First-principles data

monoclinic ZrO2, complex of a titanium-for-zirconium substitution and a hafnium-for-zirconium substitution, charge -2, spin 1, about C1 symmetry, nucleus: Zr with 7 O at 1.98 to 2.32 Å, 3.93 Å from the atom with the most spin
functional: HSE06
remark: hardly checked against measurements for such a metal; the isotropic part is numerically unsure by about 3 MHz; the isotropic part lacks core polarization
⁹¹Zr isotropic hyperfine coupling constant: 1.19 MHz

ordered Hf0.5Zr0.5O2 [Pc], complex of a tungsten-for-hafnium substitution and a nitrogen-for-oxygen substitution, polar orthorhombic phase, Hf and Zr in alternate (001) planes, charge -1, spin 1, on the O site with 2 Hf and 2 Zr at a mean 2.19 Å, about C1 symmetry, nucleus: Zr with 6 O at 2.07 to 2.27 Å and 1 N at 2.09 Å, 3.4 Å from the atom with the most spin
functional: r2SCAN on HSE06 geometries
remark: hardly checked against measurements for such a metal; the isotropic part is numerically unsure by about 3 MHz; the isotropic part lacks core polarization; in a test radical the isotropic part was over 25% off the all-electron value
⁹¹Zr isotropic hyperfine coupling constant: -3.56 MHz

alpha-Al2O3 [R-3c], Mg on Al's site next to Zr on Al's site, charge +1, spin 1/2, about C1 symmetry, nucleus: Zr with 6 O at 1.98 to 2.18 Å, part of the defect, 4.33 Å from the atom with the most spin
functional: HSE06
remark: the isotropic part is numerically unsure by about 3 MHz; the isotropic part lacks core polarization
⁹¹Zr isotropic hyperfine coupling constant: -0.54 MHz

monoclinic HfO2, complex of a zirconium-for-hafnium substitution and a scandium-for-hafnium substitution, charge +1, spin 1, about C1 symmetry, nucleus: Zr with 7 O at 2.04 to 2.28 Å, part of the defect, 4.53 Å from the atom with the most spin
functional: HSE06
remark: the isotropic part is numerically unsure by about 3 MHz; the isotropic part lacks core polarization
⁹¹Zr isotropic hyperfine coupling constant: 0.98 MHz